First-principles data

A15 RhNb3 by DFT (PBEsol) (remark: without LO-TO splitting) → ω_max(Γ) 284 cm^-1
GaAgSO5 [C2/c, No. 15] by DFT (PBEsol) (remark: without LO-TO splitting) → ω_max(Γ) 1068 cm^-1
zirconium titanium niobium nitride (Zr2TiNbN4) [P3m1, No. 156] by DFT (PBEsol) (remark: without LO-TO splitting) → ω_max(Γ) 670 cm^-1
francium silver bromide (Fr4AgBr3) [Cmmm, No. 65] by r2SCAN meta-GGA (remark: without LO-TO splitting) → ω_max(Γ) 76 cm^-1
Ga5AlP4As2 [P3m1], -1% uniaxial strain along [11-20] by PET-OMat-S (machine-learned potential) (remark: without LO-TO splitting) → ω_max(Γ) 430 cm^-1
Sb2S2Se [R-3m, No. 166], -0.75% biaxial strain parallel to (0001) by PET-MAD-S 1.6+D3(BJ) (machine-learned potential) (remark: without LO-TO splitting) → ω_max(Γ) 288 cm^-1
rubidium scandium oxide (RbScO2) [P6_3/mmc, No. 194], at 1.5 GPa by BEEF-vdW (remark: without LO-TO splitting) → ω_max(Γ) 575 cm^-1
MnCaS2O8 [C2/m, No. 12], in the CaCoS2O8 lattice by HSE06 hybrid DFT (remark: without LO-TO splitting) → ω_max(Γ) 1283 cm^-1
potassium lanthanum oxide (KLaO2) [P6_3/mmc, No. 194] by DFT (PBEsol) (remark: without LO-TO splitting) → ω_max(Γ) 433 cm^-1
magnesium lanthanum zinc phosphide (Mg2LaZnP3) [P6_3/mmc, No. 194] by HSE06 hybrid DFT (remark: without LO-TO splitting) → ω_max(Γ) 424 cm^-1
SnGeSi2O8 [Cmm2, No. 35] by r2SCAN meta-GGA (remark: without LO-TO splitting) → ω_max(Γ) 896 cm^-1
intermetallic VCo2Zn [P4/mmm, No. 123] by DFT (PBEsol) (remark: without LO-TO splitting) → ω_max(Γ) 293 cm^-1